| Compound | Symmetry | Case | Functional | Remark | Result | lab value |
|---|---|---|---|---|---|---|
| TiSnS3 | Pnma | - | r²SCAN+rVV10 | - | magnetic moment 0.00 μB per atom | - |
| SmAuAs₂ | Pnma | H in an interstitial position (Hᵢ) | r2SCAN | 4f moments left out | binding energy of one added H atom -0.67 eV; volume that one added H atom takes up 11.6 Å³; change of the cell's net moment with one H atom added 0.00 μB | - |
| ordered AlSb₀.₅As₀.₅ | I4̄2d | - | r2SCAN | - | electronic permittivity by r2SCAN 9.37 | - |
| Ca(N₃)₂ (calcium diazide) | Fddd | - | r²SCAN+rVV10 | - | density 2.29 g/cm³; energy above competing phases 65 meV/atom; cohesive energy 4.69 eV/atom | density = 2.2 g/cm³ |
| CuMg₉O₁₀ | C2/m | - | r²SCAN+U+rVV10 | - | density 3.97 g/cm³; energy above competing phases 20 meV/atom | - |
| Ra₂NiScPO₃ | P4/nmm | neutral O vacancy (VO), O-rich | r2SCAN | - | formation energy 6.08 eV | - |
| LuPt₈ | I4/mmm | - | r2SCAN | - | shear modulus 81 GPa; Young's modulus 219 GPa | - |
| Na2HfCl6 | R-3 | - | r²SCAN+rVV10 | - | magnetic moment 0.00 μB per atom | - |